Crystal	Symmetry	Case	Method	Remark	Result
trigonal K6O2S	No. 162	-	GGA-PBEsol	-	unit-cell parameter a 6.871 angstrom; unit-cell edge length c 6.595 angstrom; calculated density 1.839 g/cm3; mean NN distance 2.651 angstrom; average distance from K to its 2 nearest neighbors 2.585 angstrom
TaRh2Ga	I4/mmm	on the lattice of HfRh2Ga	GGA-PBEsol	doubtful	ħω_p (directional average) 3.493 eV; ωp (basal plane) 2.718 eV; ρ0λ within the basal plane 20.05 10⁻¹⁶ Ω m²
orthorhombic KAuH2	No. 71	-	vdW-DF-cx	-	electron band mass 0.35 m_e
tetragonal Ca2SrSn2O7	No. 139	-	AM05	-	hole effective mass (harmonic mean over directions) 1.176 m_e
rhombohedral ordered Mg0.5Hg0.5O	No. 166	-	HSE06	-	theoretical VBM–CBM gap 3.25 eV
trigonal Sn6SiC	No. 156	biaxially strained by +0.75% in the (0001) plane	GGA-PBEsol	-	lowest zone-center optical phonon frequency (negative if imaginary) 23.57 cm⁻¹
MgYAu2Ga2	P-3m1	-	GGA-PBEsol	-	bulk modulus B0 93 GPa
hexagonal CaNi3Al2	No. 191	external pressure of 8 GPa	HSE06	doubtful	DOS near EF (about ±0.2 eV) 0.222 states/eV per atom
orthorhombic Zr2TiSiO8	No. 44	with the lattice vectors of Zr2TiGeO8	HSE06	-	mean NN distance 1.898 angstrom; average Si-site bond length (6 nearest neighbors) 1.861 angstrom
monoclinic Ga2Si2O7	No. 12	-	GGA-PBEsol	doubtful: two programs disagree under PBEsol	static k value 17.2
rhombohedral ordered Mg0.4Hg0.6S0.8Se0.2	No. 160	-	r²SCAN+SOC	-	hole effective mass (harmonic mean over directions) 0.249 m_e
CsCl-type PdIn	-	-0.8% strain applied along the [110] axis	SevenNet-l3i5 (machine-learned potential)	-	average volume per atom 18.1 Å3/atom